Calculated properties

CoNi4Ag3 in Cmmm by LDA => net spin moment 0.45 Bohr magnetons per atom